## Ru2 cluster adsorbed on the clean (-111) surface of monoclinic HfO2, lowest-energy structure found, unreacted with the surface
DFT (PBEsol) results
remark: the same calculation in r2SCAN+rVV10 missed its lab check; rests on an intact structure that is metastable against reacting with the surface
island binding energy per atom with respect to well-separated adatoms (> 0 if bound): 0.82 eV
energy cost of splitting off one atom as an isolated adatom: 1.64 eV

## 3-atom Cu nucleus on low-cristobalite SiO2(101) covered with 4.9 Si-CH3 moieties per nm², lowest-energy structure found, unreacted with the surface
r²SCAN+rVV10 results
remark: this method missed its lab check
island binding energy per atom with respect to well-separated adatoms (> 0 if bound): 1.26 eV
energy cost of splitting off one atom as an isolated adatom: 1.47 eV
energy per atom above the bulk-metal reference: 2.39 eV
Eb/n relative to isolated gas-phase atoms (positive = bound): 1.74 eV